Simulation summary

Q: What does HSE06 hybrid DFT give for As4 Cd1 In4 Se1 in Cm (carriers: holes)?
A: The HSE06 hole effective mass along the lightest direction is 0.43 m_0, the mh* in the heaviest direction (HSE06) is 0.62 m_0, the assured DOS mass md* for holes from HSE06 is 0.54 m_0, the HSE06 hole complexity factor is 1.0, the assured hole Fermi surface complexity factor (HSE06) is 1.0 and the smallest HSE06 direct gap between the top two valence bands near the band edge is 0.04 eV.

Task: estimate the HSE06 hybrid DFT result for Be1 Cu2 Si1 Te4 in I-4 (carriers: holes).
Answer: HSE06 hole effective mass along the lightest direction 0.34 m_0, mh* in the heaviest direction (HSE06) 0.41 m_0, assured DOS mass md* for holes from HSE06 0.37 m_0, HSE06 hole complexity factor 0.9, assured hole Fermi surface complexity factor (HSE06) 0.9 and smallest HSE06 direct gap between the top two valence bands near the band edge 0.02 eV

Task: estimate the HSE06 hybrid DFT result for Ag2 Hg1 S2 Se2 Sn1 in Pc (carriers: holes).
Answer: HSE06 hole effective mass along the lightest direction 0.88 m_0, mh* in the heaviest direction (HSE06) 1.30 m_0, assured DOS mass md* for holes from HSE06 0.97 m_0, HSE06 hole complexity factor 0.9, assured hole Fermi surface complexity factor (HSE06) 0.9 and smallest HSE06 direct gap between the top two valence bands near the band edge 0.04 eV

Q: What does HSE06 hybrid DFT give for Zn2InGaO5 in P63/mmc (carriers: holes)?
A: The HSE06 hole effective mass along the lightest direction is 2.67 m_0, the assured DOS mass md* for holes from HSE06 is 5.13 m_0, the HSE06 hole complexity factor is 1.5, the assured hole Fermi surface complexity factor (HSE06) is 1.5 and the smallest HSE06 direct gap between the top two valence bands near the band edge is 0.00 eV.

Q: What does HSE06 hybrid DFT give for Ag2HgGeSe2S2 in Pc (carriers: holes)?
A: The HSE06 hole effective mass along the lightest direction is 0.97 m_0, the mh* in the heaviest direction (HSE06) is 1.26 m_0, the assured DOS mass md* for holes from HSE06 is 0.96 m_0, the HSE06 hole complexity factor is 0.9, the assured hole Fermi surface complexity factor (HSE06) is 0.8 and the smallest HSE06 direct gap between the top two valence bands near the band edge is 0.05 eV.

Q: What does HSE06 hybrid DFT give for Cd1 Cu2 S2 Sn1 Te2 in C2 (carriers: holes)?
A: The HSE06 hole effective mass along the lightest direction is 0.65 m_0, the mh* in the heaviest direction (HSE06) is 0.85 m_0, the assured DOS mass md* for holes from HSE06 is 0.80 m_0, the HSE06 hole complexity factor is 1.2, the assured hole Fermi surface complexity factor (HSE06) is 1.2 and the smallest HSE06 direct gap between the top two valence bands near the band edge is 0.02 eV.

Q: What does HSE06 hybrid DFT give for Al8 Bi1 In3 P12 in P1 (carriers: holes)?
A: The HSE06 hole effective mass along the lightest direction is 0.28 m_0, the mh* in the heaviest direction (HSE06) is 2.26 m_0, the assured DOS mass md* for holes from HSE06 is 0.68 m_0, the HSE06 hole complexity factor is 1.7, the assured hole Fermi surface complexity factor (HSE06) is 1.4 and the smallest HSE06 direct gap between the top two valence bands near the band edge is 1.35 eV.

Q: What does HSE06 hybrid DFT give for As3 Ga5 Te3 in Cm (carriers: holes)?
A: The HSE06 hole effective mass along the lightest direction is 0.13 m_0, the mh* in the heaviest direction (HSE06) is 0.88 m_0, the assured DOS mass md* for holes from HSE06 is 0.35 m_0, the HSE06 hole complexity factor is 1.4, the assured hole Fermi surface complexity factor (HSE06) is 1.4 and the smallest HSE06 direct gap between the top two valence bands near the band edge is 0.17 eV.

Q: What does HSE06 hybrid DFT give for Ca1 Hf1 N2 in R-3m (carriers: holes)?
A: The HSE06 hole effective mass along the lightest direction is 0.39 m_0, the mh* in the heaviest direction (HSE06) is 0.94 m_0, the assured DOS mass md* for holes from HSE06 is 0.47 m_0, the HSE06 hole complexity factor is 1.0, the assured hole Fermi surface complexity factor (HSE06) is 1.0 and the smallest HSE06 direct gap between the top two valence bands near the band edge is 0.11 eV.

Task: estimate the HSE06 hybrid DFT result for Al1 Ge1 Te3 in R-3 (carriers: holes).
Answer: HSE06 hole effective mass along the lightest direction 0.21 m_0, assured DOS mass md* for holes from HSE06 0.72 m_0, HSE06 hole complexity factor 4.6, assured hole Fermi surface complexity factor (HSE06) 3.8 and smallest HSE06 direct gap between the top two valence bands near the band edge 0.24 eV

Q: What does HSE06 hybrid DFT give for Cd1 Ga1 Sb1 Te1 in Pmn21 (carriers: holes)?
A: The HSE06 hole effective mass along the lightest direction is 0.15 m_0, the mh* in the heaviest direction (HSE06) is 0.75 m_0, the assured DOS mass md* for holes from HSE06 is 0.30 m_0, the HSE06 hole complexity factor is 1.1, the assured hole Fermi surface complexity factor (HSE06) is 1.1 and the smallest HSE06 direct gap between the top two valence bands near the band edge is 0.06 eV.

Q: What does HSE06 hybrid DFT give for As3 In5 Se3 in Cm (carriers: holes)?
A: The HSE06 hole effective mass along the lightest direction is 0.23 m_0, the mh* in the heaviest direction (HSE06) is 1.31 m_0, the assured DOS mass md* for holes from HSE06 is 0.63 m_0, the HSE06 hole complexity factor is 1.4, the assured hole Fermi surface complexity factor (HSE06) is 1.4 and the smallest HSE06 direct gap between the top two valence bands near the band edge is 0.05 eV.

Q: What does HSE06 hybrid DFT give for Ag1 As1 O3 in P-1 (carriers: holes)?
A: The HSE06 hole effective mass along the lightest direction is 1.75 m_0, the mh* in the heaviest direction (HSE06) is 48.47 m_0, the assured DOS mass md* for holes from HSE06 is 5.71 m_0, the HSE06 hole complexity factor is 2.7, the assured hole Fermi surface complexity factor (HSE06) is 2.5 and the smallest HSE06 direct gap between the top two valence bands near the band edge is 0.01 eV.

Task: estimate the HSE06 hybrid DFT result for Sc3InS6 in Fdd2 (carriers: holes).
Answer: HSE06 hole effective mass along the lightest direction 0.52 m_0, mh* in the heaviest direction (HSE06) 2.54 m_0, assured DOS mass md* for holes from HSE06 0.97 m_0, HSE06 hole complexity factor 1.2, assured hole Fermi surface complexity factor (HSE06) 1.2 and smallest HSE06 direct gap between the top two valence bands near the band edge 0.00 eV

Task: estimate the HSE06 hybrid DFT result for germanium diarsenide in Pbam (carriers: holes).
Answer: HSE06 hole effective mass along the lightest direction 0.33 m_0, mh* in the heaviest direction (HSE06) 1.09 m_0, assured DOS mass md* for holes from HSE06 0.82 m_0, HSE06 hole complexity factor 2.0, assured hole Fermi surface complexity factor (HSE06) 1.7 and smallest HSE06 direct gap between the top two valence bands near the band edge 0.00 eV